DFT results

With HSE06 ΔSCF on r²SCAN+rVV10 geometries, we obtain for a C atom (bonded to 3 H and N; one of 4 alike) of intact adsorbed SiH2(NMe2)2 on amorphous HfO2 with 6.7 OH per nm² (coverage 0.84 per nm²) (remark: its lab check passed, but had no case like this; one small patch, and a learned potential made the glass) a C 1s core ionization energy (relative to the vacuum level of the surface with no adsorbate, calibrated using one experimental peak) of 290.18 eV.
Calculations on a Ga monovacancy next to a Mn-for-Ga substitution in wurtzite GaN [P6_3mc] (charge 0, spin 5/2, about Cs symmetry, nucleus: Ga with 4 N at 1.92 to 1.95 Å, 5.54 Å from the atom with the most spin, mean of 2 alike) with PBEsol on HSE06 geometries (remark: may be spin-contaminated; not a gapped ground state in this method; the isotropic part lacks core polarization) yield an isotropic hyperfine parameter a(⁶⁹Ga) of -16.5 MHz and a ⁶⁹Ga anisotropic hyperfine parameter b (A∥ = a + 2b) of -0.28 MHz.